First-principles data

Crystal  Space group  Case  Functional  Remark  Result
lead dioxide  C2/m, #12  -  r²SCAN+SOC  The undoped crystal's own electrons and holes change the coefficient by 10 μV/K or more up to 10¹⁹ per cm³ at 300 K, up to 10²⁰ at 600 K and up to 10²¹ at 900 K, and the second set's often at heavier doping and lower temperature too. Those values, of which some even have their sign reversed, hang on the gap, and on giving electrons and holes the same relaxation time. r2SCAN usually makes a gap too narrow. HSE06 gives these bands a gap of 0.77 eV  undoped Seebeck coefficient (best conducting, 300 K) -130 μV/K; undoped Seebeck coefficient (best conducting, 600 K) -87 μV/K; undoped Seebeck coefficient (best conducting, 900 K) -80 μV/K; undoped Seebeck coefficient (second, 300 K) -172 μV/K; undoped Seebeck coefficient (second, 600 K) -119 μV/K; undoped Seebeck coefficient (second, 900 K) -108 μV/K
ZnAlAsS  R3m  -  r2SCAN  -  elastic constant (C11) 136 GPa; elastic constant (C12) 46.8 GPa; elastic constant (C13) 39.3 GPa; elastic constant (C33) 149 GPa; elastic constant (C44) 35.2 GPa; elastic constant (C14) -13.0 GPa
KNaMoO2F4  P4/nmm, #129  n-type conduction  r²SCAN+SOC  The electrons are so heavy that they may hop rather than move in bands, which the calculation assumes  Seebeck coefficient at 300 K (doping 1e+18 per cm³) -779 μV/K; Seebeck coefficient at 300 K (doping 1e+19 per cm³) -581 μV/K; Seebeck coefficient at 300 K (doping 1e+20 per cm³) -382 μV/K; Seebeck coefficient at 300 K (doping 1e+21 per cm³) -183 μV/K
CaBi3O6  R-3  -  r²SCAN+SOC  The undoped crystal's own electrons and holes change the coefficient by 10 μV/K or more up to 10²¹ per cm³ at 300 K, up to 10²¹ at 600 K and up to 10²¹ at 900 K, and the second set's often at heavier doping and lower temperature too. Those values hang on the overlap, and on giving electrons and holes the same relaxation time. r2SCAN can close a real gap. HSE06 gives these bands no gap  undoped Seebeck coefficient (300 K) 10 μV/K; undoped Seebeck coefficient (600 K) 16 μV/K; undoped Seebeck coefficient (900 K) 20 μV/K